Computed values

When orthorhombic palladium chromium oxide (PdCrO4) (Cmmm) is calculated with DFT (r2SCAN), the enthalpy of formation is -1.3 eV per atom.
We ran r2SCAN+rVV10 on rhombohedral mercury titanate (R3c) (remark: with spin-orbit coupling) and found that its decomposition energy (negative if stable) is 57 meV atom⁻¹.
When O vacancy in ThHfO4 (P2/c) is calculated with the study of a defect in DD-RSH-CAM (with r2SCAN+rVV10's lattice and size correction), the defect acceptor level above the VBM (DD-RSH-CAM) is 6.13 eV and the DD-RSH-CAM energy separation between the deepest defect level and the nearer of the VBM and CBM is 2.97 eV.
When the (11-23) surface of Zr2Re3Os (R-3) is calculated with DFT (r2SCAN), the surface energy σ is 3.0 J/m².
We ran hybrid DFT (HSE06) on orthorhombic Al4Ge3Sb4SiO24 (Cmm2) and found that its computed bandgap energy is 4.1 eV.
We ran r2SCAN+rVV10 on the (0001) facet of hexagonal rubidium zinc antimonide (RbZnSb) (P6_3/mmc) (remark: about 2.4 eV more on a face of like energy) and found that its E_vac − E_VBM (semilocal DFT) is 1.15 eV and its EA (semi-local DFT) is 0.22 eV.
We ran DFT (r2SCAN) on tetragonal Ti4Re3Pd intermetallic (P4/mmm) and found that its mean atomic volume is 15 Å³/atom.
We ran r2SCAN+rVV10 on orthorhombic cadmium(II) telluride (Pbca) and found that its volumetric mass density is 5.70 g cm⁻³, its decomposition energy (negative if stable) is 53 meV atom⁻¹ and its cohesive energy per atom is 2.38 eV per atom. When CdTe (ZnS type, F-43m) is measured, the cohesive energy is 99 kcal/mol, or 2.15 eV per atom (atomization enthalpy at 298 K, thermochemical cycle). When CdTe (cubic, F-43m) is measured, the density is 5.86 g/cm³.
We ran DFT (r2SCAN) on the (331) facet of normal spinel magnesium orthostannate and found that its surface energy σ is 1.7 J/m².
When cubic Mg6SbAsN2 (Fm-3m) is calculated with r2SCAN+rVV10, the magnetic moment per atom is 0.0 Bohr magnetons per atom.
When orthorhombic cesium hafnium oxide (Cs4HfO4) (Ibam) is calculated with r2SCAN+rVV10, the computed minimum vertical gap between the valence and conduction bands is 2.89 eV.
When tetragonal strontium lead fluoride (SrPbF4) (P4/mmm) is calculated with r2SCAN+rVV10, the volumetric mass density is 6.22 g cm⁻³, the decomposition energy (negative if stable) is 5 meV atom⁻¹ and the cohesive energy per atom is 4.86 eV per atom.
We ran DFT (r2SCAN) on the (010) facet of orthorhombic Sc2ZrTaReOs3 (Pmm2) and found that its surface energy σ is 2.6 J/m².
We ran DFT (r2SCAN) on orthorhombic niobium oxide phosphate (P2_12_12_1) and found that its magnetic moment per atom is 0.0 Bohr magnetons per atom.
We ran r2SCAN+rVV10 on orthorhombic (NO2)IrF6 (Cmmm) and found that its enthalpy of formation is -1.3 eV per atom.
When monoclinic indium gallium aluminum antimonide (In2GaAl14Sb17) (Cm) is calculated with HSE06 with spin-orbit coupling, the computed bandgap energy is 1.2 eV.